Q: What does r2SCAN meta-GGA give for a Ta33Zn7(001) slab (P21/m) (remark: on (001), next to Zn)?
A: The r2SCAN E_act for surface dissociation of H2O (gas-phase initial state) is 0.53 eV, the kinetic barrier to dissociation of surface-bound H2O with the r2SCAN meta-GGA is 0.92 eV, the r2SCAN transition-state energy for H2O dissociation is 0.53 eV and the adsorption energy ΔE_ads of H2O dissociated into neighboring fragments, calculated with r2SCAN is -0.80 eV.

Task: estimate the r²SCAN+U result for Ni2Mn5O12 (P2/m).
Answer: magnetization M 0.79 μ_B/atom